ordered Sn0.5Ge0.5O2 (space group I41md) by DFT-r2SCAN -> frequency of the lowest Γ-point optical mode (negative values denote imaginary frequencies) 130.8 cm^-1, lattice thermal conductivity (κxx + κyy + κzz)/3 at 300 K 17.57 W/mK, phonon thermal conductivity κph in the plane normal to c at 300 K 14.21 W/mK, c-axis lattice thermal conductivity at 300 K 24.31 W/mK, orientation-averaged phonon thermal conductivity at 300 K for isotopically pure material 18.06 W/mK
alpha-SnS (space group Pnma), +3% biaxial strain in the (001) plane by HISS -> frequency of the lowest Γ-point optical mode (negative values denote imaginary frequencies) 35.23 cm^-1
B4AlN2As3 (space group R3m) by PET-OMAD-S (machine-learned potential) -> frequency of the lowest Γ-point optical mode (negative values denote imaginary frequencies) 45.47 cm^-1
Ca3Mg2Cu2P4 (space group P-3m1) by DFT-HSE06 -> frequency of the lowest Γ-point optical mode (negative values denote imaginary frequencies) 76.04 cm^-1
Ti6Nb3NiPd2 (space group Cmmm) by PET-OMat-S (machine-learned potential) -> frequency of the lowest Γ-point optical mode (negative values denote imaginary frequencies) 65.22 cm^-1
Sn3NO4F3 (space group R3) by DFT-r2SCAN -> frequency of the lowest Γ-point optical mode (negative values denote imaginary frequencies) 47.61 cm^-1, ε∞ (isotropic average) 3.424, static refractive index n(0) averaged over directions 1.851
SrCa3Te2S2 (space group Cmmm), +0.75% biaxial strain in the (001) plane by DFT-PBEsol -> frequency of the lowest Γ-point optical mode (negative values denote imaginary frequencies) -36.13 cm^-1, ε∞ (isotropic average) 5.941, static refractive index n(0) averaged over directions 2.438
MnCoTe (space group F-43m), +1.5% uniaxial strain along [111] by DFT-r2SCAN -> frequency of the lowest Γ-point optical mode (negative values denote imaginary frequencies) 180.2 cm^-1
rutile (TiO2) by AM05 -> frequency of the lowest Γ-point optical mode (negative values denote imaginary frequencies) -34.73 cm^-1
SnO2 (space group Pbca) by DFT-r2SCAN -> frequency of the lowest Γ-point optical mode (negative values denote imaginary frequencies) 91.06 cm^-1, ε∞ (isotropic average) 4.023, static refractive index n(0) averaged over directions 2.006; vs lab value: SnO2 (rutile, P42/mnm): electronic permittivity = 3.9, refractive index = 2.006
WC-type MoP, +1.5% shear strain between [11-20] and [1-100] by MACE-MPA-0 (machine-learned potential) -> frequency of the lowest Γ-point optical mode (negative values denote imaginary frequencies) 197.6 cm^-1
Co2B (space group I4/mcm) by CHGNet 0.3.0 (machine-learned potential) -> frequency of the lowest Γ-point optical mode (negative values denote imaginary frequencies) -542.6 cm^-1